DFT results

At the r²SCAN on HSE06 geometries level, Mg in an interstitial position in diamond cubic elemental silicon [Fd-3m, no. 227] (charge +1, spin 1/2, about Td symmetry, nucleus: Si with 4 Si at 2.36 Å, 4.73 Å from the atom with the most spin, mean of 4 alike) (remark: probably depends on the cell's size; sensitive to the k-mesh; the isotropic part lacks core polarization) shows an isotropic ²⁹Si hyperfine coupling a of -25.4 MHz and an axial ²⁹Si hyperfine coupling b (A∥ = a + 2b) of -0.47 MHz.
At the HSE06 level, a Fe substitutional on Si in β-carborundum (3C polytype, charge 0, spin 2, about C3v symmetry, nucleus: Si with 4 C at 1.88 to 1.89 Å, 3.07 Å from the atom with the most spin, mean of 3 alike) (remark: may be spin-contaminated; the isotropic part lacks core polarization) shows an isotropic ²⁹Si hyperfine coupling a of -3.70 MHz and an axial ²⁹Si hyperfine coupling b (A∥ = a + 2b) of -0.49 MHz.
According to DD-PBE0 on HSE06 geometries, C on N's site next to Si on N's site in beta-Si3N4 [P63/m] (charge -1, spin 1/2, on the N site with 3 Si at a mean 1.73 Å and the N site with 3 Si at a mean 1.73 Å, about C1 symmetry, nucleus: Si with 3 N at 1.73 to 1.76 Å and 1 Si at 2.11 Å, with the most spin) (remark: this charge is never the stable one; the isotropic part lacks core polarization) has an isotropic ²⁹Si hyperfine coupling a of -102 MHz and an axial ²⁹Si hyperfine coupling b (A∥ = a + 2b) of -12.4 MHz.